Calculated properties

We ran MACE-MPA-0 (machine-learned potential) on a neutral As-on-Ga antisite (site 2 of 2) in InGaAlAs3 [Pm] (24-atom cell, from the pure elements) and found that its defect formation energy is 1.63 eV.
When a neutral Mg vacancy in NaMgAs [P4/nmm] (relative to the pure elements, supercell of 48 atoms) is calculated with DFT (PBEsol), the defect formation energy is 3.08 eV.
When a neutral H interstitial in Al2PAs [P3m1] (48-atom cell, from the pure elements) is calculated with AM05 (remark: doubtful: it includes the strain energy of another functional's geometry), the defect formation energy is 1.89 eV.
When neutral Li in an interstitial position in AlInGa2P4 [I-42m] (relative to the pure elements, supercell of 32 atoms) is calculated with DFT (PBEsol), the defect formation energy is 0.33 eV.
When a neutral Ge vacancy (site 12 of 15) in SiGe15 [P3m1] (48-site supercell, μ_Ge at the Ge-rich limit) is calculated with DFT (PBEsol) (remark: doubtful), the defect formation energy is 2.19 eV.
We ran LAK on neutral H in an interstitial position in Pb2AlNbO6 [Pm] (relative to the pure elements, supercell of 30 atoms) (remark: doubtful: it includes the strain energy of another functional's geometry) and found that its defect formation energy is 1.50 eV.
We ran PET-OMat-S (machine-learned potential) on neutral antisite Al on the Sb sublattice (site 5 of 5) in In2Al3Sb5 [Cm] (relative to the pure elements, supercell of 30 atoms) and found that its defect formation energy is 2.01 eV.
When a neutral Zr vacancy (next to 3 C) in Zr4Al2CN [P-3m1] (relative to the pure elements, supercell of 32 atoms) is calculated with PET-OMAD-S (machine-learned potential), the defect formation energy is 5.38 eV.
When a neutral Pb vacancy in CsCl-type LiPb (32-site supercell, μ_Pb at the Pb-rich limit) is calculated with PBE+D3 (remark: doubtful), the defect formation energy is 0.87 eV.
When a neutral P vacancy (site 2 of 4) in In3GaP4 [P1] (relative to the pure elements, supercell of 32 atoms) is calculated with DFT (PBEsol), the defect formation energy is 2.39 eV.
We ran r2SCAN+rVV10 on a neutral Zr-on-Hf antisite in HfZrS4 [P2/m] (24-atom cell, from the pure elements) (remark: doubtful: it includes the strain energy of another functional's geometry) and found that its defect formation energy is 0.07 eV.
When neutral antisite Te on the Ni sublattice in NiAs-type NiTe [P63/mmc] (Te-rich chemical potentials, 32 atoms per supercell, biaxial ε∥ = +0.5% in (0001)) is calculated with r2SCAN meta-GGA, the defect formation energy is 3.17 eV.